First-principles data

When In3P2SBr in Pmn21 is calculated with r²SCAN+rVV10, the E_f is -0.55 eV per atom.
When NaPbCl3 in R-3 is calculated with r²SCAN+rVV10, the E_f is -1.69 eV per atom.
When Ca2MgTl3 in P-3m1 is calculated with r²SCAN, the E_f is -0.38 eV per atom.
When PbGa2S4 in I4 is calculated with r²SCAN+rVV10, the E_f is -0.78 eV per atom.